Computed values

Task: estimate the DFT-LDA result for Ga2La8Si (P-1, No. 2).
Answer: density of states within about 0.4 eV of the Fermi level 1.059 states/eV per atom

Task: estimate the DFT (r2SCAN) result for SnBa5Ge2 (Fmmm, No. 69).
Answer: density of states within about 0.4 eV of the Fermi level 0.415 states/eV per atom

Task: estimate the HSEsol result for Mn substituting for Ta in D022 TaAl3 (I4/mmm) (11.1% Mn).
Answer: density of states within about 0.4 eV of the Fermi level 0.142 states/eV per atom, spin polarisation near the Fermi level -7.03 %, net spin moment of the cell 2.655 μB and largest spin moment on one atom 3.551 μB

Q: What does DFT-LDA give for Mg2Sc3Zr (P4/mmm)?
A: The density of states within about 0.4 eV of the Fermi level is 1.185 states/eV per atom.

Q: What does DFT (r2SCAN) give for gallium-site silver (Ag_Ga) in GaTa2C MAX phase (P6_3/mmc, No. 194) (on 1 of 8 sublattice sites)?
A: The density of states within about 0.4 eV of the Fermi level is 0.342 states/eV per atom.

Task: estimate the OFR2 result for ReO3 (P6/mmm).
Answer: density of states within about 0.2 eV of the Fermi level 0.199 states/eV per atom and mean Fermi velocity 7.348 10⁵ m/s

Q: What does DFT (r2SCAN) give for the neutral oxygen interstitial (O_i) in PtTi3Se6 (R-3, No. 148) (periodic cell with 30 atoms) (remark: doubtful: the average over energy may be far from the value at the Fermi level itself, and can even change the other way)?
A: The density of states within about 0.4 eV of the Fermi level is 0.480 states/eV per atom.

Task: estimate the HSE03 result for the Pd5Co(100) surface (Cmmm, No. 65) (3.8 Å thick film).
Answer: magnetic moment 0.59 μB/atom

Task: estimate the DFT-LDA result for the ordered Rb0.8K0.2F(110) surface (I4/m, No. 87) (12.4 Å thick film) (remark: doubtful: it includes the strain energy of another functional's geometry).
Answer: surface energy 0.34 J/m2

Q: What does DFT (PBEsol) give for Zn4Cu2Y3 (C2/m, No. 12)?
A: The density of states within about 0.2 eV of the Fermi level is 0.798 states/eV per atom.

Q: What does hybrid DFT (HSE06) give for a neutral indium-on-yttrium antisite (In_Y) in In3Sc2YN6 (P4mm, No. 99) (48 atoms per supercell, pure elements as reference) (remark: doubtful: it includes the strain energy of another functional's geometry)?
A: The formation energy is 4.05 eV.

Q: What does DFT-LDA give for a neutral titanium monovacancy (V_Ti) (site 1 of 2) in CoTi3S6 (R-3, No. 148) (periodic cell with 30 atoms)?
A: The density of states within about 0.4 eV of the Fermi level is 0.512 states/eV per atom.

Q: What does DFT-LDA give for antimony-site lead (Pb_Sb) in CuSbSnS4 (Imma, No. 74) (on 1 of 4 sublattice sites) (remark: doubtful: it includes the strain energy of another functional's geometry)?
A: The substitution energy is -0.10 eV.

Task: estimate the DFT-LDA result for the neutral oxygen interstitial (O_i) in Bi3Mg4Cs (P4/mmm, No. 123) (periodic cell with 32 atoms).
Answer: calculated gap between filled and empty levels 0.172 eV

Q: What does DFT (PBEsol) give for Ti3Hf2Ge4 (P2_1/c, No. 14) (remark: without LO-TO splitting)?
A: The highest zone-center phonon is 328 cm-1.

Task: estimate the DFT (PBEsol) result for the AuCs5Br4(100) surface (I4/mmm, No. 139) (10.2 Å thick film).
Answer: electron affinity 1.70 eV

Task: estimate the PBEsol+DMFT result for AuFe3N (Pm-3m, No. 221).
Answer: largest lasting moment of a d shell in the paramagnet 1.873 μB, largest instantaneous moment of a d shell 2.405 μB and mass enhancement of the quasiparticles 4.502

Task: estimate the r²SCAN0 result for RhAgCaH6 (F-43m, No. 216).
Answer: calculated widest gap near the Fermi level 4.349 eV and calculated gap between filled and empty levels 4.349 eV

Task: estimate the r²SCAN+D3(BJ) result for a 2D slab of TaSe2 (Cmce, No. 64) (1-layer-thick film).
Answer: density of states within about 0.2 eV of the Fermi level 0.781 states/eV per atom

Task: estimate the DFT (r2SCAN) result for LaNa3Cl6 (R-3, No. 148).
Answer: lattice constant a 7.005 Å and lattice constant c 19.98 Å

Task: estimate the r²SCAN+SOC result for Cd substituting for Mg in MgRh2Al (P4/mmm) (1 in 8).
Answer: substitution energy 0.83 eV

Task: estimate the rVV10 result for a 2D slab of Sn3S3Se2Te (Cm, No. 8) (2L) (remark: doubtful).
Answer: work function 5.86 eV

Q: What does DFT-LDA give for a sheet of Ni3GeTe2 (P63/mmc) (2 layers)?
A: The cleavage energy is 0.36 J/m2.

Q: What does DFT (PBEsol) give for the SnCaSr(110) surface (F-43m, No. 216) (10.9 Å thick film)?
A: The ionization potential is 3.26 eV.